DFT results

* interstitial O atom in the vicinity of the a-HfO2/a-In3GaZn2O8 interface, 1.0 Å into the amorphous HfO2 from interface 1, bonded to 1 In + 2 O at charge +2, bonded to 1 Hf + 1 In + 1 Zn at charge -2: TASK (remark: one site in one model; one charge is only metastable; the same calculation in HSE06 missed its lab check) (+2/+1) charge transition level above the a-In3GaZn2O8 VBM -1.47 eV
* O vacancy near the amorphous Al2O3/amorphous In3GaZn2O8 interface, 0.4 Å into the amorphous Al2O3 from interface 2: HISS (remark: one site in one model; one charge is only metastable; a nearby site is lower; a lower state of another sort isn't counted; includes a wider rearrangement of the stack; a lower structure may be missing; the same calculation in HSE06 missed its lab check) (+2/+1) charge transition level above the a-In3GaZn2O8 VBM 4.00 eV, (+2/0) charge transition level above the a-In3GaZn2O8 VBM 3.28 eV